Calculated properties

PBEsol on HSE06 geometries predicts that germanium on a lattice site next to the copper interstitial (Ge_Si–Cu_i) in diamond cubic silicon (charge 0, spin 1/2, about C2v symmetry, nucleus: Si with 4 Si at 2.36 Å, 4.71 Å from the atom with the most spin, mean of 2 alike) (remark: probably depends on the cell's size; the isotropic part lacks core polarization) has an isotropic part of the ²⁹Si hyperfine tensor of -27.8 MHz and an anisotropic part b of the silicon-29 hyperfine interaction (where A∥ = a + 2b) of -0.25 MHz.
HSE06 predicts that a boron substitutional on silicon next to a magnesium substitutional on silicon (B_Si–Mg_Si) in 4H-silicon carbide (4H polytype, charge -1, spin 1, on the quasi-cubic site of Si and the quasi-cubic site of Si, about C1 symmetry, nucleus: Si with 4 C at 1.87 to 1.91 Å, 1.89 Å from the atom with the most spin) (remark: the ground state is unsure; the isotropic part lacks core polarization) has an isotropic part of the ²⁹Si hyperfine tensor of 15.1 MHz and an anisotropic part b of the silicon-29 hyperfine interaction (where A∥ = a + 2b) of -0.51 MHz.
PBEsol on HSE06 geometries predicts that a niobium substitutional on silicon (Nb_Si) in zinc-blende SiGe (an ordered alloy, charge -1, spin 1, about Td symmetry, nucleus: Si with 4 Ge at 2.40 Å, 6.79 Å from the atom with the most spin, mean of 12 alike, the lower in isotropic coupling's size of 2 such) (remark: the isotropic part lacks core polarization) has an isotropic part of the ²⁹Si hyperfine tensor of -1.56 MHz and an anisotropic part b of the silicon-29 hyperfine interaction (where A∥ = a + 2b) of -0.04 MHz.
r²SCAN on HSE06 geometries gives a zirconium substitutional on silicon next to an oxygen self-interstitial (Zr_Si–O_i) in α-quartz silica (charge +1, spin 1/2, about C1 symmetry, nucleus: Si with 4 O at 1.60 to 1.63 Å, 4.16 Å from the atom with the most spin) (remark: the isotropic part lacks core polarization) an isotropic part of the ²⁹Si hyperfine tensor of -0.21 MHz and an anisotropic part b of the silicon-29 hyperfine interaction (where A∥ = a + 2b) of -0.23 MHz.
HSE06 predicts that C on N's site next to C on N's site in Si2N2O (space group Cmc21) (charge 0, spin 1, about C1 symmetry, nucleus: Si with 1 O at 1.62 Å, 1 N at 1.72 Å and 2 C at 1.81 to 1.82 Å, 1.82 Å from the atom with the most spin) (remark: the isotropic part lacks core polarization) has an isotropic part of the ²⁹Si hyperfine tensor of 31.5 MHz and an anisotropic part b of the silicon-29 hyperfine interaction (where A∥ = a + 2b) of -1.10 MHz.
r²SCAN on HSE06 geometries predicts that Si on Hf's site next to Si on Hf's site in HfSiO4 (space group I41/amd) (charge +2, spin 1, about C1 symmetry, nucleus: Si with 4 O at 1.60 to 1.68 Å, part of the defect, 3.99 Å from the atom with the most spin) (remark: the isotropic part lacks core polarization) has an isotropic part of the ²⁹Si hyperfine tensor of 0.14 MHz and an anisotropic part b of the silicon-29 hyperfine interaction (where A∥ = a + 2b) of -0.17 MHz.
r²SCAN on HSE06 geometries gives a phosphorus substitutional on silicon next to an oxygen vacancy (P_Si–V_O) in zirconium silicate (space group No. 141) (charge 0, spin 1/2, about Cs symmetry, nucleus: Si with 4 O at 1.63 Å, 3.62 Å from the atom with the most spin) (remark: the isotropic part lacks core polarization) an isotropic part of the ²⁹Si hyperfine tensor of -30.6 MHz and an anisotropic part b of the silicon-29 hyperfine interaction (where A∥ = a + 2b) of -0.87 MHz.
DD-PBE0 on HSE06 geometries gives a palladium substitutional on silicon (Pd_Si) in beta-silicon nitride (space group No. 176) (charge +1, spin 1/2, about Cs symmetry, nucleus: Si with 4 N at 1.72 to 1.73 Å, 3.15 Å from the atom with the most spin, mean of 2 alike) (remark: the isotropic part lacks core polarization) an isotropic part of the ²⁹Si hyperfine tensor of -5.84 MHz and an anisotropic part b of the silicon-29 hyperfine interaction (where A∥ = a + 2b) of -1.42 MHz.